First-principles data

compound	case	method	remark	stable charge across the gap of Ge [e]
O_i in the interfacial region of HfO₂ on Ge(001)	7.2 Å into the Ge from interface 2, the lower (001) face of Ge against HfO2, bonded to 2 Ge at charge 0	r2SCAN	one site in one model; shallow levels aren't counted	0.00
a Ge dangling bond (backed by three O) with B in place of the Ge near the interface of GeO2 on Ge(001)	3.6 Å into the amorphous GeO2 from interface 2	HISS	one site in one model; shallow levels aren't counted	0.00